DFT results

When SrPdGe3 (I4mm) is calculated with r²SCAN, the mean atoms-in-molecules (AIM) charge on Sr is 1.41 e, the mean atoms-in-molecules (AIM) charge on Pd is -0.78 e and the mean atoms-in-molecules (AIM) charge on Ge is -0.21 e. We ran r²SCAN on Sc11Co4Al9 (Cmmm) and found that its mean atoms-in-molecules (AIM) charge on Sc is 1.37 e, its mean atoms-in-molecules (AIM) charge on Co is -1.78 e and its mean atoms-in-molecules (AIM) charge on Al is -0.89 e. We ran r2SCAN+rVV10 on Cs6At2Br3 (C2/m) and found that its mean atoms-in-molecules (AIM) charge on Cs is 0.77 e, its mean atoms-in-molecules (AIM) charge on At is -0.81 e and its mean atoms-in-molecules (AIM) charge on Br is -0.85 e. We ran r2SCAN+rVV10 on BaBSe3 (P21/c) and found that its mean atoms-in-molecules (AIM) charge on Ba is 1.48 e, its mean atoms-in-molecules (AIM) charge on B is 0.87 e and its mean atoms-in-molecules (AIM) charge on Se is -0.78 e.